formula  case  functional  remark  segregation energy relative to a substitutional site in bulk TiSi₂ (negative = favorable segregation) [eV]
Si-site Ti at the (131) twin boundary in the C54 phase of TiSi₂  substituting for Si 2.7 Å from the boundary plane, one antisite atom per 0.73 nm², with a the shortest axis and c the longest  DFT (r2SCAN)  not checked against measurements  -0.41